Computed values

| Compound | Space group | Functional | Result |
|---|---|---|---|
| Ca4Ga3Si | Pmm2 | r²SCAN | EFG Vzz (Si) -1.57 ×10²¹ V/m²; EFG asymmetry (Si) 0.93 |
| CoRh4Zn2Ge | P4/mmm | r²SCAN | EFG Vzz (Ge) 0.35 ×10²¹ V/m²; EFG asymmetry (Ge) 0.00; magnitude of the Ge quadrupole coupling constant 1.65 MHz; highest NQR transition frequency for Ge 0.275 MHz |
| RbPuF5 | P-1 | r2SCAN+U | EFG Vzz (Rb) 3.03 ×10²¹ V/m²; EFG asymmetry (Rb) 0.95; magnitude of the Rb quadrupole coupling constant 9.79 MHz; highest NQR transition frequency for Rb 5.59 MHz |
| Na3BaSr2As2P | Amm2 | r2SCAN+rVV10 | EFG Vzz (Ba) 10.5 ×10²¹ V/m²; EFG asymmetry (Ba) 0.19; magnitude of the Ba quadrupole coupling constant 59.9 MHz; highest NQR transition frequency for Ba 30.1 MHz; EFG Vzz (Sr) 5.23 ×10²¹ V/m²; EFG asymmetry (Sr) 0.02 |
| NaNb3O8 | Pmmn | r²SCAN | EFG Vzz (Na) -0.56 ×10²¹ V/m²; EFG asymmetry (Na) 0.36; magnitude of the Na quadrupole coupling constant 1.41 MHz; highest NQR transition frequency for Na 0.721 MHz |
| Sr3Cu2Ge3 | Cmcm | r²SCAN | EFG Vzz (Cu) 7.15 ×10²¹ V/m²; EFG asymmetry (Cu) 0.43; magnitude of the Cu quadrupole coupling constant 38.0 MHz; highest NQR transition frequency for Cu 19.6 MHz |
| Sr2ScPd4Sn3 | P-4m2 | r²SCAN | EFG Vzz (Sr) 1.94 ×10²¹ V/m²; EFG asymmetry (Sr) 0.36; magnitude of the Sr quadrupole coupling constant 14.3 MHz; highest NQR transition frequency for Sr 2.35 MHz; EFG Vzz (Sc) 3.39 ×10²¹ V/m²; EFG asymmetry (Sc) 0.00 |
| C4H10Cl4HfSe2 | P2_1 | r2SCAN+rVV10 | EFG Vzz (Hf) -13.0 ×10²¹ V/m²; EFG asymmetry (Hf) 0.93; magnitude of the Hf quadrupole coupling constant 1056 MHz; highest NQR transition frequency for Hf 206 MHz |